DFT results

La3YSb4 (Cmmm); DFT (r2SCAN); density of states within about 0.2 eV of the Fermi level: 0.083 states/eV per atom
Hf4PtPd (P4/mmm), -1.2% uniaxial strain along [001]; TM; density of states within about 0.2 eV of the Fermi level: 0.523 states/eV per atom; energy relative to the unstrained cell: 0.823 meV/atom; uniaxial stress, positive in tension: -1.226 GPa
PdSbAs (Pmn2_1), +1.6% biaxial strain in the (001) plane, other dimensions held; DFT (r2SCAN); density of states within about 0.2 eV of the Fermi level: 0.376 states/eV per atom; energy relative to the unstrained cell: 7.759 meV/atom; mean in-plane stress, positive in tension: 3.518 GPa
CoCuSn4 (P4/mmm); DFT (LDA); density of states within about 0.2 eV of the Fermi level: 0.428 states/eV per atom
Ag2LaSi2 (P4/mmm); DFT-PBEsol; density of states within about 0.2 eV of the Fermi level: 0.408 states/eV per atom; Drude plasma energy (mean over directions): 5.362 eV; Drude plasma energy (in the basal plane): 4.820 eV; Drude plasma energy (along c): 6.308 eV; resistivity times mean free path, ρλ (mean over directions): 12.69 10⁻¹⁶ Ω m²; resistivity times mean free path, ρλ (in the basal plane): 15.05 10⁻¹⁶ Ω m²
SrAl4 (I4/mmm), on the lattice of SrMg4; WC; density of states within about 0.2 eV of the Fermi level: 0.581 states/eV per atom
HfRhNiCu (Pmmm), +1.6% biaxial strain in the (001) plane, other dimensions held; WC; density of states within about 0.2 eV of the Fermi level: 0.281 states/eV per atom; mean Fermi velocity: 3.023 10⁵ m/s; energy relative to the unstrained cell: 9.760 meV/atom; mean in-plane stress, positive in tension: 7.163 GPa
CdPbPAs (R3m), on the lattice of CdSnPAs; r2SCAN+SOC; density of states within about 0.2 eV of the Fermi level: 0.106 states/eV per atom
SrNiCuSi (P6_3mc); hybrid DFT (HSE06); density of states within about 0.2 eV of the Fermi level: 0.316 states/eV per atom
Ti3ReNi2 (P4/mmm); DFT-PBEsol; density of states within about 0.2 eV of the Fermi level: 1.052 states/eV per atom; shear modulus (Hill average): 63.17 GPa; Young's modulus (Hill average): 170.7 GPa; elastic constant C11: 304.7 GPa; elastic constant C12: 136.1 GPa; elastic constant C13: 152.5 GPa
BaCdSn (P6_3/mmc); mBEEF; density of states within about 0.2 eV of the Fermi level: 0.189 states/eV per atom
Hf2Nb2Zn (I4/mmm); optB86b-vdW; density of states within about 0.2 eV of the Fermi level: 1.007 states/eV per atom